Calculated properties

compound	symmetry	functional	T$_{c}$ (aniso. Eliashberg) [K]
orthorhombic BaIn	Cmcm, #63	anisotropic Eliashberg theory in PBEsol	0.0
cubic TcCoAlSi	F$\bar{4}$3m, #216	anisotropic Eliashberg theory in PBEsol	0.0